{"formula": "Ta3NbTi2C6", "sg": "P3m1", "xc": "AM05", "DOS within ~0.4 eV of E_F [states/eV per atom]": 0.323}
{"formula": "B20 PtAl(001)", "case": "7.3 Å slab", "xc": "PBEsol", "DOS within ~0.2 eV of E_F [states/eV per atom]": 0.353}
{"formula": "IrPt4Ni5", "sg": "P4/mmm, no. 123", "case": "substitutional Pd impurity at the Pt site (PdPt) (site 2 of 2), 25% Pd doping", "xc": "HSE06", "DOS within ~0.4 eV of E_F [states/eV per atom]": 0.407, "spin polarisation in the vicinity of the Fermi level [%]": -37.41, "net magnetic moment of the simulation cell (spin only) [Bohr magnetons]": 7.936, "maximum site-projected spin moment [Bohr magnetons]": 1.321}
{"formula": "SrIrCuZn", "sg": "R3m, no. 160", "case": "neutral Sr vacancy defect (VSr), 32-atom cell, chemical potentials of the pure elements", "xc": "PBEsol", "formation enthalpy [eV]": 3.30}
{"formula": "RhAuCu2", "sg": "P4/mmm", "case": "(110) surface, 3.9 Å film", "xc": "LDA", "calculated electronic band gap [eV]": 0.00}
{"formula": "Be2SeTe", "sg": "P-4m2", "case": "Sb substituting for Se, 1 in 16", "xc": "LC-ωPBE", "remark": "doubtful", "calculated maximum bandgap in the neighbourhood of the Fermi energy [eV]": 4.834}
{"formula": "Hf2NbVN4(010)", "sg": "Cm, no. 8", "case": "6.2 Å slab", "xc": "HSE06", "DOS within ~0.2 eV of E_F [states/eV per atom]": 0.222}
{"formula": "ordered Cs0.25Rb0.75PbBr3", "sg": "Im-3m, no. 229", "xc": "HSE06", "calculated density [g cm⁻³]": 4.299, "mean NN distance [Å]": 3.218, "unit-cell parameter a [Å]": 11.89, "avg. distance from Cs to its 12 NNs [Å]": 4.221, "avg. distance from Rb to its 12 NNs [Å]": 4.199}
{"formula": "Nb5Te", "sg": "Cmmm", "case": "(010) surface, 20.6 Å film", "xc": "r2SCAN+SOC", "work function φ [eV]": 4.85}
{"formula": "LaAuCuGa2(110)", "sg": "P4/nmm, no. 129", "case": "8.7 Å slab", "xc": "SOGGA", "work function φ [eV]": 3.86}
{"formula": "ordered GaTe0.125Se0.625S0.25", "sg": "Pm, no. 6", "case": "substitutional Ge impurity at the Ga site (GeGa) (site 1 of 8), on 1 of 32 sublattice sites", "xc": "rVV10", "remark": "doubtful", "substitutional energy [eV]": 1.33}
{"formula": "FePt4", "sg": "I4/m", "case": "(100) surface, 12.2 Å film", "xc": "LDA", "DOS within ~0.2 eV of E_F [states/eV per atom]": 1.327, "spin polarisation in the vicinity of the Fermi level [%]": -4.09, "maximum site-projected spin moment [Bohr magnetons]": 3.138}
{"formula": "ordered Sn0.5Ge0.5", "sg": "P-4m2, no. 115", "xc": "r2SCAN", "unit-cell parameter a [Å]": 4.330, "c lattice constant [Å]": 12.32}
{"formula": "Cr12SnSi3", "sg": "Fm-3", "xc": "r2SCAN+rVV10", "DOS within ~0.4 eV of E_F [states/eV per atom]": 0.653, "formation energy referenced to the Pm-3n phases of Cr3Si and Cr3Sn [meV atom⁻¹]": 10.46}
{"formula": "FeSi2", "case": "(110) slab, about 8 Å thick, with manganese in place of the outermost iron", "xc": "r2SCAN", "total magnetic moment per atom [Bohr magnetons per atom]": 0.72}
{"formula": "L12 Pt3Sn", "sg": "Pm-3m, no. 221", "case": "substitutional Y impurity at the Sn site (YSn), on 1 of 8 sublattice sites", "xc": "PET-OMat-S (machine-learned potential)", "substitutional energy [eV]": -2.37}